Computed values

Crystal, Symmetry, System, Theory, Cubic force at classical thermal amplitudes (% of harmonic), Percentage of the inverse lifetime of heat-carrying phonons due to four-phonon collisions, off-diagonal contribution to lattice thermal conductivity in percent
CTAS (CTAS), -, at 300 K, r2SCAN, 14, 21, 41
CuIn₂AsS₂, I-4m2, at 300 K, r2SCAN, 21, 19, 1
CeHo₃S₆, P2₁/m, at 600 K, r2SCAN, 24, 8, 15
AlCrO₃, R-3, at 300 K, r²SCAN+U, 12, 2, 1
rhombohedral LaCuO₃, -, at 600 K, r2SCAN, 23, 22, 28
Al2Si2O7, C2/c, at 600 K, r2SCAN, 17, 13, 10
Tm₂Ge₂O₇ (thulium pyrogermanate), P4₁2₁2, at 600 K, r2SCAN, 20, 14, 26
Tl₂B₂Se₇, C2/c, at 600 K, r²SCAN+rVV10, 25, 23, 43
YBiO3, R-3, at 300 K, r2SCAN, 16, 10, 15
Ba₄PtTi₂O₁₀, Cmce, at 300 K, r2SCAN, 16, 14, 21
CsGdSiS₄, P2₁2₁2₁, at 600 K, r²SCAN+rVV10, 25, 16, 25
defect chalcopyrite zinc indium selenide, -, at 600 K, r²SCAN+rVV10, 27, 18, 5
YMoN3, Cmcm, at 300 K, r2SCAN, 12, 3, 2
cubic YOF, F-43m, at 600 K, r2SCAN, 21, 10, 8
ScAsO3, C2/c, at 600 K, r2SCAN, 20, 8, 18
MgIrTaO₆, P4₂nm, at 600 K, r2SCAN, 21, 9, 12
Ba₆IrP₂Br₃, C2/m, at 300 K, r²SCAN+rVV10, 20, 15, 9
GdRuO₄, C2/c, at 300 K, r2SCAN, 16, 4, 3
NaMgCl₃, R-3, at 300 K, r2SCAN, 23, 11, 19
Sr₈Fe₂Ru₂O₁₃, C2/m, at 300 K, r²SCAN+U, 17, 5, 13
Ho₆WO₁₂, R-3, at 600 K, r2SCAN, 21, 18, 28
IrO₂ (iridium oxide), P4₂/mnm, at 600 K, r2SCAN, 15, 9, 0.00
BaSr2As4, Fdd2, at 600 K, r²SCAN+rVV10, 30, 9, 23
Sr₃(BO₃)As, P6₃/mmc, at 600 K, r2SCAN, 20, 14, 15
Ba₆ZrO₈, Fm-3m, at 300 K, r2SCAN, 18, 12, 21
Y₆PdBr₁₀, P-1, at 300 K, r²SCAN+rVV10, 20, 14, 15
LiNbO3-type manganese titanate, -, at 600 K, r²SCAN+U, 21, 10, 21
ZnV₂Te₂O₁₀, P-1, at 300 K, r2SCAN, 14, 9, 15
K2Te3, Pnma, at 300 K, r²SCAN+rVV10, 28, 11, 20
α-silver gallium oxide, R-3m, at 300 K, r2SCAN, 17, 14, 1
YScSi₂O₇, C2, at 300 K, r2SCAN, 13, 8, 4
Ba₂VO(PO₄)₂, C2/c, at 300 K, r²SCAN+U, 14, 19, 28